With PBEsol, we obtain for MoPt7 in P-6m2, #187 a cell volume per atom of 15.1 A^3/atom.
With r²SCAN, we obtain for PdPtV6 in Pm-3, #200 a cell volume per atom of 13.7 A^3/atom.